First-principles data

* monoclinic CsMnTe$_{2}$ in No. 12: r²SCAN+rVV10 VB1–VB2 splitting in the spin channel of the VBM 0.28 eV
* monoclinic K$_{4}$Cm$_{2}$(CO$_{3}$)$_{3}$F$_{4}$ in No. 5: r2SCAN VB1–VB2 splitting in the spin channel of the VBM 0.38 eV
* trigonal LiSrVF$_{6}$ in No. 149: r²SCAN+U VB1–VB2 splitting in the spin channel of the VBM 0.00 eV
* rhombohedral Gd$_{2}$H$_{4}$Se in No. 166: r2SCAN VB1–VB2 splitting in the spin channel of the VBM 1.23 eV
* triclinic LiMn$_{3}$Ti$_{2}$O$_{10}$ in No. 1: r²SCAN+U VB1–VB2 splitting in the spin channel of the VBM 0.21 eV
* trigonal MnTaVO$_{6}$ in No. 163: r²SCAN+U VB1–VB2 splitting in the spin channel of the VBM 0.04 eV
* tetragonal K$_{2}$MnCl$_{4}$·2H$_{2}$O in No. 121: r²SCAN+U VB1–VB2 splitting in the spin channel of the VBM 0.49 eV
* trigonal uranium(IV) phosphite in No. 164: r²SCAN+rVV10 VB1–VB2 splitting in the spin channel of the VBM 0.12 eV